HSE06 run on c-silicon, substitutional selenium atom neighboring a substitutional sulfur atom, charge +1, spin 1/2, about C3v symmetry, nucleus: Si with 3 Si at 2.33 to 2.35 Å and 1 Se at 2.41 Å, 4.77 Å from the atom with the most spin, mean of 3 alike (remark: probably depends on the cell's size; sensitive to the k-mesh; the isotropic part lacks core polarization) finished: ²⁹Si principal hyperfine coupling constant (smallest in magnitude) = -7.16 MHz, middle principal silicon-29 HFC value by magnitude = -7.17 MHz, largest-magnitude principal value of the ²⁹Si hyperfine tensor = -20.7 MHz